| Crystal | Symmetry | Method | Calculated Eg^dir (with SOC) [eV] |
|---|---|---|---|
| NaKI2 | R-3m, #166 | r2SCAN+rVV10 | 4.13 |
| PtLa4N2Te2 | C2/m, #12 | r2SCAN+rVV10 | 0.94 |
| Zn2HgCs2Br6 | P-1, #2 | r2SCAN+rVV10 | 3.97 |
| SnHgCl4 | C2/c, #15 | r2SCAN+rVV10 | 2.81 |
| beta-UO4H2 | - | r2SCAN+rVV10 | 2.48 |
| W2ZnLi2O8 | P-1, #2 | r2SCAN | 3.76 |
| BiHgSbS4 | C2/m | r2SCAN+rVV10 | 1.04 |
| SbP3O9 | Cc, #9 | r2SCAN | 5.18 |
| AlAuTe2 | P1, #1 | r2SCAN+rVV10 | 1.29 |
| SnZnTl2Se4 | I-42m, #121 | r2SCAN+rVV10 | 0.57 |
| Bi2Ni4Hf3Sb2 | I-42m, #121 | r2SCAN | 1.01 |
| Tl3Rb3GeI8 | R-3m, #166 | r2SCAN+rVV10 | 2.85 |